Simulation summary

crystal  space group  system  method  energy of substitution [eV]
orthorhombic YTiNO<sub>2</sub>  I2<sub>1</sub>2<sub>1</sub>2<sub>1</sub>  point defect As<sub>N</sub>, site fraction 1/8  PBEsol  4.50